According to r2SCAN+D3(BJ), an ultrathin sheet of PtPdTe3Se (space group No. 156) (number of layers: 1) has a ΔEf of -0.26 eV/atom.
At the SOGGA level, Sc2N (space group R-3m) (remark: doubtful: it includes the strain energy of another functional's geometry) shows a ΔEf of -1.37 eV/atom.
At the r2SCAN+rVV10 level, ScGeTe3 (space group No. 11) shows a ΔEf of -0.69 eV/atom.
At the PET-OMAD-S (machine-learned potential) level, La2Pd6Zn (space group P-3m1) shows a ΔEf of -0.69 eV/atom.
At the HSE level, PtPd4 (space group No. 87) (remark: doubtful: it includes the strain energy of another functional's geometry) shows a ΔEf of -0.01 eV/atom.
At the LDA level, CaPb2Br6 (space group No. 12) (remark: doubtful: it includes the strain energy of another functional's geometry) shows a ΔEf of -1.56 eV/atom.
According to vdW-DF3-opt1, IrGe4 (space group No. 68) (remark: doubtful: it includes the strain energy of another functional's geometry) has a ΔEf of -0.11 eV/atom.
At the HSE level, Cs2Rh2Se3S (space group No. 8) shows a ΔEf of -0.86 eV/atom.
According to LDA, Cu2ZnCdGa2S6 (space group No. 1) (remark: doubtful: it includes the strain energy of another functional's geometry) has a ΔEf of -0.68 eV/atom.
At the MACE-MPA-0 (machine-learned potential) level, Ti2GaSnGe2 (space group No. 1) shows a ΔEf of -0.35 eV/atom.
At the GGA-PBEsol level, TaNb2WMo4 (space group No. 10) shows a ΔEf of -0.09 eV/atom.
At the WC level, LiFeHf2O6 (space group No. 146) (remark: doubtful: it includes the strain energy of another functional's geometry) shows a ΔEf of -2.64 eV/atom.
According to GGA-PBEsol, SnGeSeTe (space group No. 160) has a ΔEf of -0.26 eV/atom.
At the TPSS level, Ba2CaAlGaP4 (space group No. 8) (remark: doubtful: it includes the strain energy of another functional's geometry) shows a ΔEf of -1.01 eV/atom.
At the HSE level, IrCo2Ga (space group No. 216) (remark: doubtful: it includes the strain energy of another functional's geometry) shows a ΔEf of -0.34 eV/atom.
According to r2SCAN+D3(BJ), CsAgBr3 (space group I4/mmm) (remark: doubtful: it includes the strain energy of another functional's geometry) has a ΔEf of -1.27 eV/atom.